At the hybrid DFT (HSE06) level, Sr3Ga2O6 (space group Pbcn) shows a calculated E_gap of 4.11 eV. At the hybrid DFT (HSE06) level, Zn2GeSiN4 (space group Pmn21) shows a calculated E_gap of 3.49 eV. At the hybrid DFT (HSE06) level, Rb2BaO2 (space group P21/c) shows a calculated E_gap of 2.92 eV. According to HSEsol, SrSn3S4 (space group Pm) has a calculated E_gap of 0.96 eV. According to an optimally tuned hybrid with spin-orbit coupling, Rb2Zn3O4 (space group C2/c) has a calculated E_gap of 3.99 eV. According to DFT (r2SCAN), Sc2NiS (space group R-3m) has a calculated E_gap of 0.00 eV. At the DFT (r2SCAN) level, Mn3FeS6 (space group P1) shows a calculated E_gap of 0.56 eV. At the an optimally tuned hybrid with spin-orbit coupling level, Ba(BF4)F (space group Pmn21) shows a calculated E_gap of 13.00 eV. According to DFT (r2SCAN), La8Ge5Se (space group I-4) has a calculated E_gap of 0.00 eV. At the hybrid DFT (HSE06) level, Zn3TeS2 (space group Cc) shows a calculated E_gap of 2.58 eV. At the hybrid DFT (HSE06) level, beta-gallium oxyhydroxide (space group Pmn21) shows a calculated E_gap of 5.16 eV. Experimentally, GaO(OH) (α, Pnma) has an optical gap of 5.27 eV (direct allowed transition, sol-gel dip-coated film on quartz, UV-VIS absorption). According to hybrid DFT (HSE06), ScAl7N8 (space group Cm) has a calculated E_gap of 5.36 eV. At the HSE06+D3 level, CdGaSbTe (space group R3m) shows a calculated E_gap of 0.87 eV. According to hybrid DFT (HSE06), Ba2YBiO6 (space group C2/m) has a calculated E_gap of 3.92 eV. At the hybrid DFT (HSE06) level, SiSe2 (space group P21/c) shows a calculated E_gap of 3.09 eV. Experiment gives SiSe2 (phase not stated) a band gap of 2.4 eV. At the an optimally tuned hybrid level, sinhalite (MgAlBO4) shows a calculated E_gap of 10.23 eV.